Simulation summary

Q: What does r²SCAN and r²SCAN+rVV10 give for RbDyZnTe3 [Cmcm]?
A: The ωLO,max is 196 cm⁻¹.

Q: What does r²SCAN+U and HSE06 give for La2CuFeO6 [P21/c]?
A: The ωLO,max is 626 cm⁻¹.

Q: What does r²SCAN+U+rVV10 and HSE06 give for Cs3W2Cl9 [P63/mmc]?
A: The ωLO,max is 320 cm⁻¹.

Q: What does r²SCAN+rVV10 and HSE06 give for RbMnP [P4/nmm]?
A: The ωLO,max is 318 cm⁻¹.